First-principles data

[GGA-PBEsol] LiPS2 (P-3m1): crystal density = 2.646 g/cm3, mean nearest-neighbour distance = 2.487 angstrom, cell parameter a = 3.491 angstrom, lattice parameter c = 6.067 angstrom, ⟨d⟩ from the P site to its 6 NNs = 2.450 angstrom
[GGA-PBEsol] pyrochlore Lu₂Zr₂O₇ (Fd-3m, No. 227): crystal density = 7.726 g/cm3, mean nearest-neighbour distance = 2.116 angstrom, cell parameter a = 10.35 angstrom, ⟨d⟩ from the Lu site to its 8 NNs = 2.392 angstrom